DFT results

When Ir$_2$Ho$_3$Ge$_3$ [Cmcm, No. 63] is calculated with r²SCAN, the number of 5d electrons per holmium atom in filled states is 2.1, the band center ε_5d − E$_F$ of occupied Ho states is -2.70 eV, the number of 5d electrons per iridium atom in filled states is 8.1, the band center ε_5d − E$_F$ of occupied Ir states is -2.85 eV, the number of 4s electrons per germanium atom in filled states is 1.3 and the band center ε_4s − E$_F$ of occupied Ge states is -9.12 eV.
We ran r²SCAN on GdIr3B2 [P6/mmm] and found that its number of 5d electrons per gadolinium atom in filled states is 2.2, its band center ε_5d − E$_F$ of occupied Gd states is -3.22 eV, its number of 4f electrons per gadolinium atom in filled states is 7.1, its band center ε_4f − E$_F$ of occupied Gd states is -5.23 eV, its number of 5d electrons per iridium atom in filled states is 7.8 and its band center ε_5d − E$_F$ of occupied Ir states is -4.08 eV.
When Y2Pt4AlSn3 [P-4m2] is calculated with r²SCAN, the number of 5s electrons per tin atom in filled states is 1.3, the band center ε_5s − E$_F$ of occupied Sn states is -8.42 eV, the number of 5p electrons per tin atom in filled states is 2.8 and the band center ε_5p − E$_F$ of occupied Sn states is -3.77 eV.
When Ga$_2$Br$_2$Cl [P$\bar{1}$, No. 2] is calculated with r2SCAN+rVV10, the number of 4s electrons per gallium atom in filled states is 1.1, the Ga 4s-band center vs. VBM (occupied states) is -6.02 eV, the number of 4p electrons per gallium atom in filled states is 1.6, the number of 4p electrons per bromine atom in filled states is 5.3, the Br 4p-band center vs. VBM (occupied states) is -2.68 eV and the number of 3p electrons per chlorine atom in filled states is 5.3.
We ran r2SCAN+U on CaFeCmO$_4$ [Cmc2$_1$, No. 36] and found that its number of 2p electrons per oxygen atom in filled states is 5.1 and its O 2p-band center vs. VBM (occupied states) is -2.72 eV.
When AuPd$_2$Mg$_5$ [Pbam, No. 55] is calculated with r²SCAN, the number of 4d electrons per palladium atom in filled states is 9.7, the band center ε_4d − E$_F$ of occupied Pd states is -3.06 eV, the number of 5d electrons per gold atom in filled states is 9.8 and the band center ε_5d − E$_F$ of occupied Au states is -5.41 eV.
When LaCrF6 [R-3m] is calculated with r2SCAN+U, the number of 2p electrons per fluorine atom in filled states is 5.6 and the F 2p-band center vs. VBM (occupied states) is -3.76 eV.
We ran r²SCAN on Mo$_5$W$_7$ [C2/m, No. 12] and found that its number of 5d electrons per tungsten atom in filled states is 4.9, its band center ε_5d − E$_F$ of occupied W states is -3.18 eV, its number of 4d electrons per molybdenum atom in filled states is 5.2 and its band center ε_4d − E$_F$ of occupied Mo states is -3.08 eV.